First-principles data

Task: estimate the r2SCAN on HSE06 geometries result for the (C_Si + P_Si) complex in β-Si₃N₄ (charge 0, spin 1/2, about C1 symmetry, nucleus: N with 1 P at 1.54 Å and 1 Si at 1.66 Å, 2.51 Å from the atom with the most spin) (remark: in a test radical the isotropic part was over 25% off the all-electron value).
Answer: a_iso(¹⁴N) 15.8 MHz and dipolar hyperfine coupling T of ¹⁴N (A∥ = A_iso + 2T) 1.15 MHz

Task: estimate the r2SCAN on HSE06 geometries result for P on N's site in wurtzite AlN (P63mc) (charge +1, spin 1/2, about C3v symmetry, nucleus: N with 4 Al at 1.88 to 1.91 Å, 3.15 Å from the atom with the most spin, mean of 3 alike) (remark: in a test radical the isotropic part was over 25% off the all-electron value).
Answer: a_iso(¹⁴N) 5.17 MHz and dipolar hyperfine coupling T of ¹⁴N (A∥ = A_iso + 2T) 2.62 MHz

Q: What does PBEsol on HSE06 geometries give for a Sb_N center in wurtzite GaN (charge +2, spin 1, about C1 symmetry, nucleus: N with 4 Ga at 1.90 to 1.98 Å, 3.25 Å from the atom with the most spin, mean of 2 alike) (remark: the ground state is unsure)?
A: The a_iso(¹⁴N) is 4.31 MHz, the dipolar hyperfine coupling T of ¹⁴N (A∥ = A_iso + 2T) is 2.33 MHz, the ¹⁴N NQCC is 0.52 MHz and the site spin magnetisation (Voronoi-cell integration) is 0.092 electrons.

Task: estimate the DFT-HSE06 result for Al on Si's site next to a vacancy of N in Si2N2O (Cmc21) (charge -1, spin 1/2, about C1 symmetry, nucleus: N with 3 Si at 1.70 to 1.74 Å, 1.74 Å from the atom with the most spin).
Answer: a_iso(¹⁴N) 26.5 MHz, dipolar hyperfine coupling T of ¹⁴N (A∥ = A_iso + 2T) 2.20 MHz, ¹⁴N NQCC -2.16 MHz, quadrupolar asymmetry parameter ηQ 0.04, site spin magnetisation (Voronoi-cell integration) 0.049 electrons and net s-electron spin within the atom's projector augmented-wave sphere 0.009 electrons

Q: What does DD-PBE0 on HSE06 geometries give for the (Hᵢ + Hᵢ) complex in h-BN (at the measured lattice, charge +1, spin 1/2, about Cs symmetry, nucleus: N with 3 B at 1.44 to 1.46 Å, 2.16 Å from the atom with the most spin, mean of 2 alike) (remark: this charge is never the stable one)?
A: The a_iso(¹⁴N) is 11.4 MHz, the dipolar hyperfine coupling T of ¹⁴N (A∥ = A_iso + 2T) is 8.13 MHz, the ¹⁴N NQCC is 0.78 MHz and the site spin magnetisation (Voronoi-cell integration) is 0.147 electrons.